First-principles data

* NaBrF₄ (I4/mcm): r²SCAN B0 34 GPa
* ScAuCd (P6̄2m): r²SCAN B0 97 GPa
* Ba₂GdTaO₆ (Fm3̄m): r²SCAN B0 148 GPa
* B2 HfCo (Pm-3m), no spin: r²SCAN B0 176 GPa
* NiMn₂PtO₆ (Cmmm): r2SCAN+U B0 191 GPa
* AcPtSb (P6₃/mmc): r2SCAN+rVV10 B0 94 GPa
* TlPbBr₃ (Cmcm): r2SCAN+rVV10 B0 25 GPa
* V2CrB6 (P6/mmm), no spin: r²SCAN B0 300 GPa
* Na₂O₂ (P6̄2m): r²SCAN B0 57 GPa
* NaScSn (Pnma): r²SCAN B0 35 GPa
* HfTi₂Mo₂ (I4/mmm): PBE B0 142 GPa
* Lu₂PbC (P6₃/mmc): r²SCAN B0 88 GPa
* LaAuS2 (P21/c): r²SCAN B0 44 GPa
* NbCoB₂ (Pnma): r²SCAN B0 297 GPa
* ZrTiBi (I4/mmm): PBE B0 104 GPa
* LaPtAg₂ (Cmcm): PBE B0 84 GPa
* Cr3Si-type Ti₃Hg: PBE B0 119 GPa
* DyPtAuIn (P4/nmm): PBE B0 104 GPa
* EuTa₂O₆ (P4/mmm): r²SCAN B0 219 GPa
* PbMnF₆ (R3̄m): r²SCAN B0 71 GPa
* ErB3O6 (P21): PBE B0 111 GPa
* LuNi2Be2 (I4/mmm), no spin: r²SCAN B0 124 GPa
* FeVN₂ (P6₃/mmc): r²SCAN B0 203 GPa
* VSiB (Cmcm): PBE B0 223 GPa